First-principles data

## ordered W$_{0.75}$Mo$_{0.25}$Si$_{2}$ in Cmmm, no. 65, neutral W vacancy defect (site 2 of 2), 36-atom cell, from the pure elements
DFT-r2SCAN results
formation energy: 3.4 eV

## C15 ScAl2 in Fd-3m, Ti substituting for Sc, 1 in 8
DFT-r2SCAN results
substitution energy: 0.6 eV

## CaSrSbI(110) surface in P4/mmm, no. 123, 13.2 Å film
PBE+D3(BJ) results
remark: doubtful: it includes the strain energy of another functional's geometry
surface energy: 0.4 J/m²

## ScSi$_{2}$TaO$_{8}$ in I$\bar{4}$m2, no. 119, In substitutional on Si (site 1 of 2), 1 in 6
DFT-PBEsol results
substitution energy: 8.3 eV

## Si$_{4}$GeC$_{3}$ in P$\bar{4}$3m, no. 215, Ga substitutional on Si, 6.25% Ga
DFT-PBE results
density of states within about 0.4 eV of the Fermi level: 0.180 states/eV per atom

## WMoSi4 in P4/mmm, (110) surface, 9.0 Å film
DFT-r2SCAN results
surface energy: 2.4 J/m²

## MoW$_{6}$ in C2/m, no. 12
DFT-PBEsol results
shortest distance between two atoms: 2.723 Å

## ferroelectric LiNbO3 in R3c, Hg substituting for Li, 1 in 8
DFT-PBE results
theoretical widest gap near the Fermi level: 2.694 eV
theoretical gap between filled and empty levels: 0.000 eV
expt.: undoped LiNbO3 (R3c): band gap 4.19 eV (ultraviolet reflectivity)

## WMoPb$_{2}$O$_{8}$ in I$\bar{4}$, no. 82
BLYP results
volume: 16 Å³ per atom

## chalcopyrite InCuSe$_{2}$(110) surface in I$\bar{4}$2d, no. 122, 10.2 Å film
DFT-PBEsol results
surface energy: 0.4 J/m²

## FeNi6 in C2/m, (100) surface, 12.4 Å film
DFT-PBE results
theoretical band gap: 0.0 eV

## ZrO$_{2}$ in P4$_{2}$/nmc, no. 137, P substitutional on O, 1 in 16
DFT-PBEsol results
net spin moment of the cell: 1 μB
largest spin moment on one atom: 0.250 μB

## tetragonal TiBaO$_{3}$ in P4mm, no. 99
DFT-HSE06 results
theoretical band gap: 3.3 eV
expt.: band gap 3.26 eV (tetragonal, 298 K)

## dhcp Al in P6$_{3}$/mmc, no. 194
DFT-r2SCAN results
density of states within about 0.2 eV of the Fermi level: 0.376 states/eV per atom
mean Fermi velocity: 13.58 10⁵ m/s

## GeSi$_{6}$ in Cm, no. 8, As substitutional on Ge (site 2 of 2), 1 in 6
PET-MAD-S 1.6 (machine-learned potential) results
substitution energy: 0.2 eV

## Pt$_{3}$MgN$_{3}$F$_{3}$ in Pm, no. 6
DFT-r2SCAN results
density of states within about 0.4 eV of the Fermi level: 0.304 states/eV per atom

## ZrMoTe4 in P21/m
DFT (LDA) results
remark: doubtful: it includes the strain energy of another functional's geometry
formation energy: -0.5 eV per atom

## InY$_{3}$N$_{4}$ in I4/mmm, no. 139, Pb substitutional on In, 1 in 4
PET-OMat-S (machine-learned potential) results
substitution energy: 1.2 eV

## ordered Zr$_{0.25}$Hf$_{0.75}$O$_{2}$ in P2/m, no. 10, F substitutional on O (site 3 of 4), 1 in 16
DFT-r2SCAN results
lattice constant a: 4.884 Å
lattice constant b: 3.219 Å
lattice constant c: 9.776 Å
mean distance from the doped site to its 3 nearest neighbours: 2.273 Å
change in volume per atom: 1.319 %

## CdZnTe2 in P3m1
DFT-PBE results
lattice constant a: 4.496 Å
lattice constant c: 7.434 Å
density: 5.524 g/cm³
mean distance to the nearest neighbour: 2.722 Å
shortest distance between two atoms: 2.676 Å

## NbCo2 in R-3m, Ni substituting for Co (site 2 of 2), under +0.5% of biaxial strain in the (111) plane, 25% Ni
DFT-PBE results
density of states within about 0.4 eV of the Fermi level: 1.522 states/eV per atom

## NiCo$_{3}$Si$_{8}$ in Pm$\bar{3}$m, no. 221, neutral Si vacancy defect, 24-atom cell
DFT-r2SCAN results
density of states within about 0.4 eV of the Fermi level: 0.347 states/eV per atom

## MoSnW$_{2}$S$_{8}$ in Pmm2, no. 25
r²SCAN+D3(BJ)-ATM results
density of states within about 0.4 eV of the Fermi level: 0.189 states/eV per atom
energy of mixing from WMoS4 and WSnS4 in the P-6m2 structure: 102.8 meV/atom

## WNbGe$_{2}$Si$_{2}$(010) surface in Cm, no. 8, 4.9 Å film
PET-OMAD-S (machine-learned potential) results
surface energy: 2.2 J/m²